Crystal, Symmetry, System, Functional, Remark, Energy of formation [eV/atom]
NbMoN2, Pmm2, -, LDA, -, -1.2
Sc3In2Ga3, P-6m2, -, MS2, doubtful: it includes the strain energy of another functional's geometry, -0.3
LaMn2Ir2As12, C2/m, -, PBEsol, -, -0.4
Hg5S4Se, I-4m2, -, MACE-MPA-0+D3(BJ) (machine-learned potential), -, -0.2
zincblende tin carbide, -, -, PBE+D3, doubtful: it includes the strain energy of another functional's geometry, 0.7
Sb4Se3STe2, Pm, -, PBE+D3(BJ), -, -0.2
YTaMoW3, R3m, -, MACE-MPA-0 (machine-learned potential), -, 0.1
TiNb3Ru6Al2, P-3m1, -, PET-OMat-S (machine-learned potential), -, -0.6
BaS2 (barium disulfide), Cmmm, -, PBEsol+D3, doubtful: it includes the strain energy of another functional's geometry, -1.5
TiSiC2, P63mc, -, PET-OMAD-S (machine-learned potential), -, -0.1
SnGeSe4, C2/m, "2D sheet, 1L nanosheet", LDA, -, -0.2
Ag3TaSe4, P-43m, -, PBEsol, -, -0.4
SnGe, P3m1, -, PET-MAD-S 1.6 (machine-learned potential), -, 0.1
Pt2STeSe2, P3m1, -, LDA, doubtful: it includes the strain energy of another functional's geometry, -0.4
In2CTe, R3m, -, PET-OMat-S (machine-learned potential), -, 0.5
Bi2Sb2SeTe5, C2/m, -, rev-vdW-DF2, -, -0.2
KPd2O3, R-3m, -, PBEsol, doubtful: it includes the strain energy of another functional's geometry, -0.8
Ge2SnN4, Cc, -, PBE, -, 0.2
Ga5As4Sb, Imm2, -, PBEsol, -, -0.3
MoReS4, Pm, -, rev-vdW-DF2, -, -0.8
SnPb3, P3m1, -, LDA, -, 0.3
KSn3P3, Pnma, -, PBEsol, doubtful: it includes the strain energy of another functional's geometry, -0.2
MoWTe4, C2/m, "sheet, 1 layer", LDA, doubtful: it includes the strain energy of another functional's geometry, 0.0
Nb2WRuN3, Imm2, -, PBEsol, -, -0.6
Sc4InN5, Immm, -, LDA, doubtful: it includes the strain energy of another functional's geometry, -1.8
Mg4Sn2SiGeN8, P1, -, PET-OMat-S+D3(BJ) (machine-learned potential), -, -0.7
Fe2CoNiB2, Fmm2, -, PBEsol, -, -0.3
Cs3CuO, P63/mmc, -, r²SCAN, -, -0.5
ScCl3 (scandium chloride), -, 2D sheet, MACE-MPA-0 (machine-learned potential), -, -2.3
Sc2Sb2SeTe5, Cm, -, PBE, doubtful: it includes the strain energy of another functional's geometry, -0.6
NiAs2 (nickel diarsenide), Fm-3m, -, PW91, doubtful: it includes the strain energy of another functional's geometry, 0.0
AgSbS3, C2/m, -, r²SCAN, -, -0.1